Computed values

Task: estimate the HSE06-D3(BJ)//r2SCAN+rVV10 result for the etch step (*Ge)(*Si)(*SiH)GeH + H(g) → (*Ge)(*Si)GeH2 + *SiH• (H• breaking the Ge-Si dimer bond, from the Ge side) on Si0.5Ge0.5(100)-(2×1), with one H on each dimer atom (at a site with one Ge that starts bonded to H at 1.54, Si at 2.40, Si at 2.46 and Ge at 2.44 Å, whose 2.46 Å bond breaks, 1.22 nm² cell) (remark: not checked against measurements; one random arrangement of the alloy).
Answer: ΔE (separated reactants → product) -1.14 eV

Q: What does DFT-r2SCAN give for H interstitial in amorphous In-Si-Zn-O (In:Si:Zn = 3:1:2) (145-atom sample no. 5) (remark: a learned potential made the glass; not checked against measurements; the RPA puts such levels lower in energy)?
A: The E_CBM − ε(+1/-1) for the lowest-energy site at each q (hydride only at q = -1) is -0.93 eV and the trap depth below EC of the (+1/-1) level, with the energetically preferred site taken for each charge is -0.66 eV.

Q: What does rev-vdW-DF2 give for CH2CH2OH on Ru(0001) with 5.9 preadsorbed Cl atoms per nm² (1.02 nm² cell) (remark: this method missed its lab check on clean surfaces)?
A: The formation energy (gas-phase references: CH4, H2O, H2) is 1.33 eV and the weakening of adsorption relative to the clean surface (positive if weaker) is 0.14 eV.

Q: What does ωB97X-D3(BJ) give for the oxidative addition of NH3 to Rh(hfac)(CO)2 in the gas phase, giving RhH(hfac)(NH2)(CO)2 (hfac: hexafluoroacetylacetonate)?
A: The Hirshfeld atomic charge q(Rh) in the product is 0.43 e.

Q: What does HSE06 on r2SCAN+rVV10 geometries give for HfO2 (Pbcn, SG 60) with aluminum at 12.5% of cation sites, charge neutrality being kept by oxygen vacancies at 3.12% of oxygen sites (clamped to the polar phase's (001) plane at 0% biaxial strain, in its own lowest orientation, one quasi-random Hf28Al4O62 cell) (remark: not checked against measurements; a more distorted form of the stress-free polar phase is lower)?
A: The energy above the polar Pca2_1 film is -25.7 meV per formula unit.

Q: What does DFT (LDA) give for a bilayer of GaSe-type Ga2SSe (S-Ga-Ga-Se from the bottom) on ZrS2 in AbC CaaC stacking (sites lettered from the bottom, anions in capitals, strained to a common lattice) (remark: not checked against measurements)?
A: The energy relative to AbC AbbA stacking is 70.36 meV per unit cell, the interlayer gap Δz between the interfacial atomic planes is 3.497 Å and the electrostatic potential step Δφ across the slab (vacuum above minus below) is 418.9 mV.

Task: estimate the DFT-HSE06 result for La on Zr's site next to Y on Zr's site in monoclinic ZrO2 (P21/c) (in its lowest form at each charge) (remark: the pair may not be bound; it may have changed its form; not checked against measurements).
Answer: change in defect formation energy at -2% biaxial strain in the (001) plane for charge state -2, with the Fermi level at the VBM 812 meV

Q: What does DFT-HSE06 give for the C_N substitutional defect near the Al2O3/GaN(0001) interface (1.5 Å into the GaN from interface 1, the Ga face, (0001), of GaN against Al2O3) (remark: one site in one model; a metastable level; includes a wider rearrangement of the stack; this method missed its lab check)?
A: The ε(+2/+1) − E_VBM, GaN is 1.16 eV.

Q: What does DFT-r2SCAN give for Zn transport along the Σ11 (113)/[1-10] symmetric tilt grain boundary in face-centred cubic Ir (remark: this method missed its lab check)?
A: The energy change on segregation from the lowest-energy site in bulk Ir (negative if energetically favourable) is -0.24 eV.

Task: estimate the LAK on r2SCAN geometries result for an O atom (bonded to 1 Ga and 3 Zn; 3.00 Å from the defect) at an O vacancy (charge 0; the missing O was bonded to 2 In and 1 Ga; nearest metals In at 1.6 Å, Ga at 1.7 Å, In at 2.4 Å, Zn at 3.3 Å and In at 3.6 Å) in amorphous indium gallium zinc oxide with an atomic ratio of In:Ga:Zn = 5:1:6 (remark: such values missed their lab check; a learned potential made the glass; it may ionize in a larger cell; the sign means little, as η is near 1).
Answer: C_Q(¹⁷O) -2.47 MHz

Q: What does r2SCAN-D4/SMD//B3LYP-D4 with no outer waters give for the aqueous conversion of [Ce(C3H2O4)3(H2O)2]³⁻ (distorted square antiprismatic, doublet, ligand bound by 6 carboxyl O) to [Ce(C3H2O4)3]³⁻ (octahedral, doublet, ligand bound by 6 carboxyl O) (balanced by liquid water; ligand, in any protonation state: malonate) (remark: not checked against measurements; Ce's f orbital was held fixed, which can move it by several kJ/mol)?
A: The ΔG⦵ at 25 °C is 2.0 kJ mol⁻¹.

Q: What does DFT-r2SCAN give for an O atom (bonded to 4 In at 2.11 to 2.32 Å) in amorphous In-Ga-Zn oxide (In:Ga:Zn = 2:3:1) (defect-free, quenched sample 5) (remark: such values missed their lab check; a learned potential made the glass)?
A: The C_Q(¹⁷O) is 4.42 MHz and the quadrupolar asymmetry parameter ηQ is 0.29.

Q: What does DFT-r2SCAN give for B diffusion along the Σ17 (530)[001] symmetric tilt grain boundary in bcc W (remark: this method missed its lab check)?
A: The Em of interstitial B along [001] is 2.84 eV and the Em of interstitial B along [3-50] is 3.13 eV.

Q: What does RPBE//rev-vdW-DF2 give for N(CH3)2 on the Co/Si-terminated CoSi(100) surface at an initial Si adatom coverage of 12.8 nm⁻² (1.17 nm² cell) (remark: the same calculation in rev-vdW-DF2 missed its lab check on clean surfaces)?
A: The formation energy (gas-phase references: CH4, NH3, H2) is 2.03 eV and the weakening of adsorption relative to the clean surface (positive if weaker) is 0.10 eV.

Task: estimate the (RPA+rSE)@PBEsol//r2SCAN+rVV10 result for the reaction H(surface) + HI(g) → I(surface) + H2(g) on 4H-SiC(0001) with a full H monolayer on the surface Si atoms, after 1.0 nm⁻² of the H have been replaced by I (0.98 nm² cell) (remark: r2SCAN+rVV10 missed its lab check on metals; on the hexagonally stacked one of this polytype's two terraces).
Answer: ΔEr averaged over coverage from 0 to this value -0.88 eV

Q: What does DFT-r2SCAN give for Bi replacing Zr (BiZr) in cubic ZrC (zirconium monocarbide) (Fm-3m, cubic) (rich limits set by the pure elements or spontaneous vacancies, ignoring other compounds) (remark: not checked against measurements)?
A: The defect formation energy of dissolved Bi, Zr-rich chemical potentials, bulk Bi reference is 7.01 eV and the defect formation energy of dissolved Bi, C-rich chemical potentials, bulk Bi reference is 5.86 eV.

Q: What does rev-vdW-DF2 give for an ordered monolayer of the thiol C11H24OS (R-SH → RS* + H*, R = 11-hydroxyundecyl, H* on a surface anion) on uncoated wurtzite-phase ZnO (10-10) (4.47 molecules per nm², 3 per cell)?
A: The gauche defect count of the molecular tails is 0 per cell, the mean molecule–substrate bond count is 1.33 per molecule and the avg. bond length, adsorbate S to substrate Zn is 2.33 Å.

Q: What does r2SCAN-D4//ωB97X-D3(BJ) give for the gas-phase abstraction Ti(N(CH3)2)2Cl2 + NH2 → Ti(CH3NCH2)(N(CH3)2)Cl2 + NH3 (remark: the same calculation in ωB97M-V missed its lab check on activation energies)?
A: The activation enthalpy at 298 K relative to the separated reactants on the doublet surface is -17.4 kJ mol⁻¹.

Q: What does PBEsol on HSE06 geometries give for a vacancy of Si next to interstitial Li in diamond cubic Si (Fd-3m) (charge +1, spin 1, about C3v symmetry, nucleus: Si with 3 Si at 2.35 to 2.36 Å, 3.93 Å from the atom with the most spin)?
A: The spin-up minus spin-down electron count in the atom's Voronoi cell is -0.008 electrons.

Q: What does LC-ωPBE-D3(BJ)/SMD//B3LYP-D4 give for breaking of the Ga–As bond in the GaAs model compound Ga(OH)2(H2O)-AsH2 by ethanoic acid under aqueous conditions (3 further explicit waters, etchant at 1 mol/L, a path on which the metal first binds the new group) (remark: this method missed its lab check; in ωB97M-V/SMD it lies below a neighboring minimum, so is no barrier from that side; includes the metal's uptake of water; the metal may hold too few waters)?
A: The Gibbs free energy of the first transition state (Ga-O bond formation and H transfer) relative to the separated reactants at 25 °C is -9.4 kJ mol⁻¹.

Task: estimate the transition-state theory with Eckart tunneling on r2SCAN-D4//ωB97X-D3(BJ) result for the gas-phase oxidative-addition pathway from Rh(CH2CHCH2)(CO)2 + N2H4 to Rh(CH2CHCH2)(NH2)2(CO)2 (remark: the same calculation in ωB97M-V missed its lab check on rates; spin-contaminated; may be far slower at low pressure).
Answer: log10 of the high-pressure-limit rate constant (cm³ molecule⁻¹ s⁻¹) at 100 °C -35.5, log10 of the high-pressure-limit rate constant (cm³ molecule⁻¹ s⁻¹) at 200 °C -31.0, log10 of the high-pressure-limit rate constant (cm³ molecule⁻¹ s⁻¹) at 300 °C -28.0 and log10 of the high-pressure-limit rate constant (cm³ molecule⁻¹ s⁻¹) at 400 °C -25.9

Q: What does DFT-HSE06 give for Al on Hf's site next to W on Hf's site in HfZrO4 (Pc) (polar orthorhombic phase, Hf and Zr in alternate (001) planes, charge -2, spin 3/2, about C1 symmetry, nucleus: Zr with 7 O at 2.05 to 2.29 Å, 3.42 Å from the atom with the most spin)?
A: The spin-up minus spin-down electron count in the atom's Voronoi cell is 0.013 electrons, the integrated s spin density inside the atomic PAW sphere is 0.003 electrons and the d contribution to the site's PAW-sphere spin magnetisation is 0.009 electrons.

Q: What does r2SCAN on r2SCAN+rVV10 geometries give for a C atom (bonded to 3 H and C) of intact adsorbed acetic acid on clean anatase-TiO2(101) slab (coverage 0.86 per nm²)?
A: The C Bader charge (ground state) is -0.01 e, the QTAIM charge of C in the presence of the core hole, including the hole's charge is -1.13 e and the screening electrons gained by the adsorbate with the core hole (Bader count, which overstates charge transfer) is 0.11.

Q: What does r2SCAN with HSE06 band edges give for Ir replacing Cd (IrCd) in zinc-blende cadmium sulphide (F-43m, cubic) (remark: such peaks were too low in GaN)?
A: The PL peak position for radiative hole capture by the 0 charge state is 0.78 eV.

Task: estimate the DFT-HSE06 result for Mn replacing Mg (MnMg) in cubic MgO (magnesia) (Fm-3m, cubic) (charge 0, spin 5/2, about Oh symmetry, nucleus: Mn with 6 O at 2.16 Å, part of the defect and with the most spin).
Answer: spin-up minus spin-down electron count in the atom's Voronoi cell 4.589 electrons, integrated s spin density inside the atomic PAW sphere 0.019 electrons, p-projected spin magnetization within the atom's PAW sphere 0.022 electrons and d contribution to the site's PAW-sphere spin magnetisation 4.491 electrons

Task: estimate the HSE06 on r2SCAN geometries result for a metal with a share of the trapped electrons at an O vacancy (charge 0) in amorphous indium gallium zinc oxide with an atomic ratio of In:Ga:Zn = 2:1:1 (remark: such values missed their lab check, which had only other elements; a learned potential made the glass; some sites may ionize in a larger cell; some sites include a lasting rearrangement of the glass).
Answer: 10-site mean of the magnitude of C_Q = eQV_zz/h for In-115 bound to 5 O 233 MHz

Task: estimate the rev-vdW-DF2 result for the decomposition of adsorbed SiH2I2 to adsorbed SiH2I and adsorbed I on silicon-terminated tetragonal WSi2(112) with 14.5 extra silicon atoms preadsorbed per square nanometer (1.24 nm² cell) (remark: this method missed its lab check on clean surfaces' barriers; the barrier may be far too high, as the path may not begin at the reactant's lowest pose; the search may have missed a lower arrangement of the layer).
Answer: apparent activation barrier, referenced to the gas-phase reactant -0.49 eV and ETS(covered) − ETS(clean), both relative to the gas phase -0.02 eV

Q: What does DFT-r2SCAN give for an O vacancy with added 2 H near the interface of SiO2 on relaxed Si0.25Ge0.75(001) (0.0 Å into the amorphous SiO2 from interface 1) (remark: one site in one model; not checked against measurements)?
A: The total binding energy with respect to 2 isolated H atoms (positive = stable), with the charge state held at 0 is 4.69 eV, the Eb relative to 2 isolated H atoms (Eb > 0 if bound), EF at the valence band maximum of Si0.25Ge0.75 is 4.69 eV, the binding energy vs. 2 free H atoms (bound if > 0), Fermi energy at the centre of the Si0.25Ge0.75 gap is 4.69 eV and the binding energy of 2 H atoms with respect to free atoms, positive for bound, Fermi level at the Si0.25Ge0.75 conduction-band edge is 4.69 eV.

Task: estimate the LAK on r2SCAN geometries result for an O atom (bonded to 2 In and 2 Zn; 3.59 Å from the defect) at an O vacancy (charge +2; the missing O was bonded to 3 Zn; nearest metals Zn at 2.1 Å, Zn at 2.2 Å, Zn at 2.8 Å, Zn at 2.8 Å and Zn at 3.2 Å) in a-InZnO (In:Zn = 1:2) (remark: such values missed their lab check; a learned potential made the glass).
Answer: C_Q(¹⁷O) -2.27 MHz

Q: What does HISS give for Tc replacing In (TcIn) in zinc-blende indium(III) phosphide (net spin 1 μB at charge +1 and 0 μB at charge 0) (remark: such values missed their lab check)?
A: The vertical emission energy for radiative electron capture at charge state +1 is 1.13 eV, the E_abs for electron photoemission to the conduction band from q = 0 (vertical) is 1.36 eV, the vertical emission energy for radiative hole capture at charge state 0 is 0.37 eV and the vertical valence-band-to-defect transition energy, initial charge +1 is 0.60 eV.

Q: What does ωB97M-V/SMD//B3LYP-D4 give for H3PO4-induced Si–N bond scission at the Si(NH2)2-NH unit of the silicon nitride model ring Si(NH2)2NH(SiH2NH)3 in water (3 further explicit waters, etchant at 1 mol/L, associative path) (remark: this method missed its lab check; ωB97M-V's Si-N barriers are far below those from measured etch rates)?
A: The in vacuo electronic energy contribution to the free energy of activation at 25 °C is 159.4 kJ mol⁻¹, the ΔΔG‡_solv (continuum model, 25 °C) is -126.2 kJ mol⁻¹, the zero-point energy contribution to the Gibbs free energy of activation at 25 °C is -0.7 kJ mol⁻¹, the finite-temperature enthalpy correction to the Gibbs free energy barrier (without ZPVE) at 25 °C is 0.0 kJ mol⁻¹ and the −TΔS contribution to ΔG‡ at 25 °C is -0.5 kJ mol⁻¹.

Q: What does DFT-HSE06 give for an As vacancy near the interface of Al2O3 on As-terminated In0.5Ga0.5As(001) (1.1 Å into the In0.5Ga0.5As from interface 1, the upper As-terminated (001) face of In0.5Ga0.5As against Al2O3, at a site bonded to 1 Al + 1 Ga + 1 In) (remark: one site in one model)?
A: The net spin polarization N↑ − N↓ in charge state -1 is 0.00 μB and the shortest distance between neighboring atoms across the vacancy, Ga-In, charge state -1 is 3.02 Å.